Relaxed structures from a DFT study of a Si vacancy near the interface of Al2O3 on 4H-SiC(0001)

They can include metastable forms and reference structures, such as a clean host or a free molecule. Learned potentials proposed many of the starting structures, and made any amorphous part.

A periodic cell (Al100C150H8O162Si149, charge -4), relaxed in HSE06:
569
Lattice="10.6706 11.0892 0 -11.5242 11.0892 0 0.2194 0.2714 24.2736" pbc="T T T"
C -3.357 11.877 0.127
C 7.74 11.878 0.126
C -0.78 3.075 0.223
C -3.794 3.739 0.214
C -4.621 6.648 0.229
C 0.426 8.199 0.209
C -5.521 9.619 0.187
C 5.575 9.619 0.185
C -1.207 14.163 0.228
C -4.22 14.826 0.217
C -7.252 15.52 0.185
C 3.844 15.521 0.179
C -5.048 17.737 0.231
C 0.002 19.29 0.209
C 0.046 0.083 0.292
C -7.676 7.51 0.282
C 3.422 7.509 0.277
C -2.429 8.902 0.258
C -8.52 10.473 0.276
C 2.578 10.471 0.274
C -0.381 11.172 0.29
C -6.36 12.6 0.324
C 4.737 12.598 0.319
C -2.855 19.994 0.257
C 2.203 2.33 0.378
C 1.281 5.23 0.368
C -1.646 5.97 0.43
C 1.778 13.417 0.376
C 0.855 16.318 0.373
C -2.073 17.06 0.429
Si -2.499 2.512 0.802
Si -6.368 6.183 0.779
Si 4.731 6.187 0.788
Si -4.212 8.392 0.804
Si 6.883 8.395 0.812
Si -5.049 11.348 0.817
Si 6.047 11.345 0.825
Si -2.927 13.603 0.804
Si 0.448 1.832 0.896
Si -3.374 5.439 0.914
Si 1.697 7.007 0.876
Si -7.187 9.203 0.913
Si 3.913 9.201 0.919
Si -10.235 9.892 0.894
Si 0.865 9.893 0.892
Si -2.105 10.672 0.866
Si 8.99 10.672 0.87
Si 0.024 12.92 0.894
Si 5.169 14.35 0.855
Si -5.926 14.353 0.859
Si -3.803 16.531 0.916
Si 1.268 18.097 0.878
Si 2.626 4.05 1.014
Si -1.191 7.691 0.999
Si -8.045 12.155 0.994
Si 3.056 12.151 0.995
Si 2.2 15.135 1.012
Si -1.62 18.783 0.998
Si -0.398 4.733 1.063
Si -0.827 15.824 1.065
C -2.5 2.516 2.717
C -6.368 6.22 2.708
C 4.73 6.222 2.711
C -4.198 8.432 2.716
C 6.901 8.432 2.716
C -5.062 11.38 2.728
C 6.036 11.38 2.726
C -2.931 13.604 2.728
C 5.166 14.355 2.744
C 0.483 1.799 2.782
C -3.371 5.464 2.791
C 1.744 6.959 2.769
C -1.221 7.7 2.846
C -7.215 9.201 2.78
C 3.882 9.2 2.778
C -10.19 9.92 2.779
C 0.905 9.922 2.77
C -2.082 10.661 2.757
C 9.015 10.661 2.757
C -8.059 12.143 2.832
C 3.04 12.141 2.829
C 0.058 12.887 2.781
C -5.928 14.355 2.756
C -3.799 16.551 2.787
C 1.317 18.052 2.777
C -1.646 18.791 2.84
C 2.611 4.022 2.853
C -0.385 4.736 2.887
C 2.184 15.108 2.851
C -0.813 15.825 2.888
Si -1.24 1.294 3.408
Si -2.107 4.224 3.443
Si -5.085 4.986 3.398
Si 3.044 5.76 3.432
Si -2.941 7.196 3.416
Si -5.918 7.942 3.365
Si 5.181 7.949 3.393
Si -8.92 8.687 3.419
Si 2.18 8.686 3.425
Si -0.799 9.435 3.428
Si -3.786 10.156 3.384
Si 7.305 10.155 3.409
Si -6.761 10.907 3.42
Si 4.341 10.901 3.444
Si -9.778 11.642 3.428
Si 1.328 11.639 3.432
Si -1.66 12.386 3.402
Si -4.638 13.115 3.374
Si 6.46 13.114 3.375
Si -7.618 13.877 3.445
Si 3.483 13.867 3.448
Si -2.537 15.322 3.445
Si -5.512 16.087 3.405
Si 2.614 16.842 3.424
Si -3.369 18.287 3.422
Si -1.237 20.525 3.433
Si 0.904 3.506 3.473
Si 0.061 6.474 3.473
Si 0.478 14.594 3.47
Si -0.376 17.565 3.473
C 6.456 13.128 5.245
C -1.233 1.296 5.298
C 0.91 3.505 5.34
C -2.091 4.241 5.319
C -5.081 4.996 5.287
C 3.043 5.742 5.315
C 0.057 6.468 5.339
C -2.942 7.208 5.3
C -5.924 7.948 5.268
C 5.175 7.948 5.277
C -8.912 8.685 5.305
C 2.177 8.682 5.282
C -0.803 9.437 5.306
C -3.793 10.16 5.277
C 7.305 10.156 5.284
C -6.775 10.905 5.3
C 4.325 10.903 5.304
C -9.769 11.641 5.308
C 1.331 11.64 5.309
C -1.657 12.385 5.294
C -4.646 13.116 5.276
C -7.626 13.865 5.32
C 3.474 13.862 5.319
C 0.482 14.595 5.337
C -2.521 15.328 5.321
C -5.507 16.085 5.293
C 2.616 16.829 5.308
C -0.37 17.559 5.339
C -3.361 18.288 5.278
C -1.23 20.524 5.31
Si 0.468 1.779 5.945
Si 2.618 4.02 5.948
Si -3.371 5.479 5.928
Si -6.347 6.226 5.926
Si -1.228 7.707 5.934
Si -4.221 8.438 5.919
Si -7.204 9.178 5.923
Si 0.921 9.907 5.949
Si -2.086 10.66 5.922
Si 8.986 10.654 5.943
Si -5.068 11.394 5.915
Si -8.061 12.139 5.929
Si 3.057 12.12 5.948
Si 0.058 12.864 5.943
Si -2.945 13.609 5.932
Si 8.136 13.601 5.943
Si 5.193 14.344 5.935
Si -5.913 14.367 5.926
Si 2.197 15.091 5.943
Si -3.798 16.588 5.944
Si 1.334 18.049 5.95
Si -1.676 18.796 5.949
Si 0.47 21.003 5.939
Si -0.381 4.741 5.954
Si 4.755 6.251 5.951
Si 1.77 6.977 5.966
Si 6.871 8.442 6.001
Si 3.905 9.181 6.006
Si 6.028 11.387 5.985
Si -0.809 15.83 5.951
C 0.485 1.776 7.821
C 2.619 4.004 7.827
C -0.375 4.737 7.829
C -3.359 5.492 7.805
C 4.753 6.231 7.826
C 1.752 6.931 7.842
C -1.231 7.709 7.807
C 6.972 8.339 7.773
C -4.226 8.442 7.803
C 3.755 9.142 7.781
C -7.208 9.185 7.814
C 0.884 9.923 7.824
C -2.103 10.663 7.802
C 9.004 10.659 7.814
C -5.083 11.389 7.798
C 6.053 11.529 7.75
C -8.059 12.138 7.807
C 3.04 12.136 7.815
C 0.053 12.871 7.82
C -2.95 13.597 7.815
C 8.17 13.622 7.823
C -5.912 14.359 7.808
C 5.174 14.388 7.814
C 2.19 15.097 7.82
C -0.804 15.828 7.827
C -3.786 16.551 7.818
C 4.323 17.332 7.81
C 1.347 18.043 7.827
C -1.63 18.801 7.819
C 0.487 20.999 7.817
Si -0.816 3.007 8.429
Si 4.334 4.523 8.436
Si -1.653 5.987 8.44
Si -4.634 6.711 8.446
Si 3.49 7.519 8.447
Si 0.493 8.187 8.446
Si -2.515 8.934 8.432
Si 8.508 8.922 8.439
Si -8.491 10.421 8.447
Si 2.663 10.377 8.442
Si -0.376 11.134 8.426
Si -3.386 11.878 8.434
Si 7.653 11.856 8.427
Si -6.349 12.639 8.42
Si 4.794 12.585 8.412
Si -9.334 13.372 8.443
Si 1.783 13.355 8.441
Si -1.238 14.094 8.431
Si -4.205 14.87 8.448
Si 6.887 14.857 8.446
Si 3.907 15.594 8.429
Si -2.093 17.09 8.44
Si 3.043 18.547 8.447
Si 0.049 19.267 8.446
Si -0.823 22.218 8.431
Si 1.329 5.234 8.459
Si 6.473 6.776 8.457
Si -5.501 9.667 8.452
Si 0.907 16.316 8.45
C -0.817 2.994 10.308
C -1.639 6.007 10.313
C -4.631 6.713 10.33
C 0.487 8.171 10.349
C -2.525 8.943 10.311
C 8.568 8.936 10.337
C -0.378 11.127 10.308
C -3.41 11.872 10.331
C 7.698 11.881 10.343
C -6.346 12.646 10.293
C 4.754 12.653 10.301
C -1.255 14.081 10.312
C -7.193 15.581 10.332
C 3.902 15.593 10.323
C -2.06 17.093 10.319
C 3.032 18.542 10.344
C 0.065 19.258 10.343
C -0.795 22.208 10.316
C 1.327 5.208 10.371
C 3.459 7.454 10.363
C -5.513 9.659 10.359
C -8.485 10.433 10.354
C 2.606 10.431 10.368
C -9.324 13.374 10.354
C 1.771 13.378 10.355
C -4.197 14.885 10.364
C 6.903 14.894 10.371
C 0.908 16.303 10.354
C -5.049 17.793 10.372
C 5.583 9.683 10.759
Si 0.472 1.763 10.886
Si 2.632 4.012 10.933
Si -0.409 4.725 10.938
Si 4.767 6.24 10.936
Si -1.231 7.728 10.946
Si -7.222 9.171 10.944
Si 0.914 9.899 10.939
Si 8.981 10.649 10.89
Si -2.096 10.663 10.893
Si -8.035 12.165 10.949
Si 3.076 12.152 10.936
Si 0.05 12.856 10.888
Si -2.971 13.596 10.883
Si 8.138 13.585 10.877
Si -5.897 14.368 10.902
Si 5.194 14.356 10.899
Si 2.204 15.097 10.928
Si -0.825 15.822 10.932
Si 4.338 17.314 10.929
Si -1.674 18.826 10.947
Si 0.477 20.978 10.938
Si -3.313 5.545 11.023
Si 1.773 6.929 10.957
Si -4.221 8.426 10.986
Si 3.911 9.186 10.978
Si -5.123 11.388 10.969
Si 5.981 11.382 11.007
Si -3.731 16.633 11.032
Si 1.327 18.016 10.951
Si 6.842 8.449 11.062
H 0.507 1.718 12.362
H 4.703 6.164 12.433
H 0.057 12.807 12.366
H 4.306 17.299 12.421
O -0.552 4.647 12.522
O -2.026 10.749 12.532
O 9.101 10.718 12.541
O -0.885 15.735 12.52
O 2.792 4.019 12.623
O 1.825 6.863 12.636
O -1.357 7.907 12.603
O -4.19 8.306 12.588
O -7.353 9.261 12.604
O 0.829 9.716 12.597
O -5.354 11.43 12.602
O -7.886 12.258 12.634
O 3.211 12.264 12.634
O -3.096 13.535 12.552
O 8.054 13.538 12.558
O -5.894 14.288 12.584
O 5.182 14.343 12.579
O 2.358 15.124 12.617
O 1.425 17.967 12.621
O -1.718 18.96 12.621
O 0.475 20.783 12.593
O -3.124 5.741 12.651
O 7.002 8.143 12.65
O 3.593 9.244 12.674
O 5.81 11.704 12.704
O -3.418 16.681 12.686
Al 4.26 10.856 13.422
Al -2.981 7.429 13.524
Al -6.858 10.841 13.458
Al -7.472 14.028 13.529
Al 3.629 14.033 13.52
Al -1.747 4.014 13.641
Al 2.049 8.531 13.621
Al -2.194 15.243 13.597
Al -3.312 18.456 13.578
Al 1.609 19.584 13.643
Al -0.931 9.456 13.652
Al 9.15 12.111 13.741
Al -1.971 12.155 13.731
Al 6.45 13.337 13.654
Al -4.611 13.465 13.743
Al -1.347 20.526 13.653
Al 2.56 5.449 13.893
Al 2.119 16.516 13.904
O -0.74 2.58 14.141
O -1.234 13.734 14.134
O -0.661 11.131 14.432
O 10.476 11.101 14.424
O -3.365 3.726 14.565
O -2.395 8.908 14.603
O -8.361 10.138 14.601
O 2.697 10.189 14.648
O -3.575 12.123 14.596
O 7.577 12.098 14.635
O -6.383 13.062 14.632
O -3.791 14.855 14.609
O -2.755 19.953 14.637
O 3.943 4.406 14.72
O 2.884 7.089 14.724
O 4.685 13.092 14.655
O 3.496 15.51 14.718
O 2.451 18.18 14.719
O 0.484 8.806 14.762
O 0.087 19.896 14.771
Al -10.015 10.997 14.868
Al 1.057 11.03 14.865
O -9.504 12.711 14.932
O 1.538 12.744 14.922
O 1.289 4.53 14.951
O -1.32 5.157 15.048
Al 0.244 13.891 15.043
O 0.837 15.637 14.955
O -1.756 16.324 15.04
Al 0.725 2.777 15.058
O -5.959 10.495 15.148
O 5.131 10.503 15.14
O -3.435 6.808 15.23
O -3.869 17.896 15.267
Al -3.119 5.107 15.669
Al -3.546 16.217 15.722
Al -4.414 11.192 15.774
Al 6.682 11.19 15.782
Al 0.153 5.466 15.95
Al -0.285 16.573 15.966
Al -7.282 9.62 16.063
Al 3.793 9.637 16.053
Al -2.936 8.377 16.197
Al -6.794 12.456 16.224
Al 4.298 12.453 16.226
Al -3.362 19.467 16.218
Al -7.094 15.477 16.406
Al 4.002 15.463 16.396
Al 2.831 7.165 16.469
Al 2.406 18.248 16.471
O -0.133 2.389 16.649
O 0.958 6.887 16.594
Al 0.372 8.621 16.568
O -10.521 10.647 16.636
O 0.56 10.653 16.634
O -0.596 13.491 16.646
O 0.536 17.985 16.605
Al -0.055 19.713 16.586
O -6.568 8.011 16.82
O 4.517 8.019 16.828
O -5.316 15.467 16.781
O 5.777 15.458 16.762
O -8.786 8.876 16.86
O 2.295 8.876 16.866
O -3.732 10.016 16.888
O 7.36 10.007 16.895
O -5.137 12.472 16.895
O 5.955 12.464 16.901
O -7.631 11.119 17.039
O -1.39 8.46 17.146
O 3.464 11.122 17.062
O -7.486 13.854 17.127
O 3.602 13.852 17.131
O -1.815 19.547 17.172
O -2.231 5.049 17.305
O 3.242 5.535 17.263
O -2.632 16.159 17.322
O 2.817 16.623 17.262
Al 0.232 0.928 17.547
Al -0.212 12.024 17.534
O 0.338 4.707 17.628
O -0.083 15.8 17.633
Al -1.069 3.566 17.739
O -3.807 7.45 17.707
Al -4.695 14.037 17.695
Al 6.411 14.035 17.674
O -4.239 18.542 17.727
Al -1.495 14.666 17.759
Al -9.18 10.428 17.866
Al 1.901 10.433 17.864
O -3.014 13.731 18.098
O 8.092 13.709 18.081
Al -5.468 7.784 18.195
Al 5.618 7.785 18.199
Al -2.475 6.454 18.343
Al 1.869 5.166 18.405
O -9.691 12.174 18.385
O 1.387 12.182 18.382
Al 1.451 16.25 18.409
Al -2.89 17.569 18.361
O 9.656 11.237 18.543
O -1.467 11.256 18.53
O 0.572 9.057 18.646
Al -8.257 13.189 18.565
Al 2.834 13.182 18.563
O 0.158 20.149 18.645
Al -3.959 10.316 18.674
Al 7.123 10.307 18.68
O -5.543 9.483 18.889
O 5.543 9.481 18.897
Al -1.202 9.032 18.966
Al -1.622 20.15 18.985
O 2.363 3.546 19.193
O 1.939 14.633 19.199
O -0.49 2.642 19.251
O -0.922 13.744 19.264
O -1.292 7.215 19.405
O -8.393 9.987 19.357
O 2.682 9.998 19.364
Al -2.387 12.565 19.4
Al 8.715 12.554 19.396
O 5.731 14.545 19.359
O -5.374 14.551 19.371
O -1.71 18.322 19.428
O -5.739 6.461 19.514
O 5.353 6.462 19.52
O 6.941 11.895 19.549
O -6.932 12.277 19.487
O 4.159 12.275 19.492
O -2.897 9.303 19.611
O 8.196 9.308 19.617
O -4.16 11.898 19.55
O 1.691 6.424 19.684
Al -6.782 10.468 19.674
Al 4.299 10.466 19.673
O 1.269 17.513 19.685
O -2.976 5.503 19.76
Al 1.777 8.418 19.846
O -3.4 16.603 19.767
Al 1.356 19.503 19.848
Al -4.632 5.11 19.943
Al -5.057 16.209 19.949
Al 0.998 2.839 20.114
Al 0.573 13.926 20.117
Al -5.62 13.144 20.464
Al 5.481 13.14 20.455
O -7.721 8.117 20.62
O 3.376 8.122 20.609
Al -1.677 6.282 20.919
Al -2.101 17.377 20.931
O -0.89 9.696 20.97
O -1.316 20.79 20.964
Al -6.667 6.885 21.065
Al 4.425 6.891 21.072
O -10.018 12.461 21.051
O 1.08 12.459 21.052
O 0.679 4.177 21.201
O -1.92 12.242 21.203
O 9.179 12.243 21.204
O 0.257 15.265 21.206
Al 1.501 5.808 21.43
Al -2.58 9.188 21.415
Al 8.517 9.19 21.419
O -6.585 10.315 21.439
O 4.509 10.316 21.438
Al 1.078 16.896 21.432
O 1.368 9.071 21.534
Al -0.382 11.352 21.5
Al 10.714 11.355 21.504
O 0.943 20.169 21.53
O 3.421 5.467 21.608
O -7.114 13.643 21.616
O 3.987 13.646 21.613
O 2.997 16.556 21.607
O -0.085 6.84 21.725
O -2.821 7.397 21.704
O -0.503 17.931 21.734
O -3.246 18.489 21.716
O -4.652 5.146 21.78
O -4.326 13.428 21.792
O 6.772 13.428 21.788
O -5.077 16.237 21.785
O -5.367 7.87 21.857
O 5.731 7.874 21.855
O -1.854 4.693 22.012
O -3.836 10.354 21.97
O 7.261 10.357 21.97
O -2.278 15.783 22.016
Al -8.071 9.328 22.051
Al 3.025 9.328 22.052
Al -8.555 12.535 22.142
Al 2.55 12.533 22.139
Al -3.273 12.028 22.39
Al 7.823 12.029 22.392
Al -3.444 3.954 22.527
Al -0.013 8.521 22.54
Al -5.35 9.587 22.501
Al 5.747 9.592 22.502
Al -3.87 15.047 22.53
Al -0.436 19.613 22.542
Al -4.21 6.781 22.578
Al -7.589 15.155 22.636
Al 3.509 15.151 22.634
Al -4.64 17.875 22.583
Al -0.26 4.221 22.747
Al -0.684 15.309 22.751
O -8.339 10.963 23.044
O 2.752 10.961 23.04
O 3.537 8.048 23.134
O -7.558 8.059 23.142
O -1.748 9.135 23.131
O -0.056 11.439 23.149
O -2.166 20.234 23.128
O 2.602 2.819 23.194
O 1.224 5.269 23.225
O -11.136 11.439 23.151
O 2.176 13.906 23.191
O 0.8 16.358 23.23
H -6.166 12.867 23.505
H 4.933 12.86 23.5
H -1.375 6.289 23.616
H -1.802 17.378 23.615
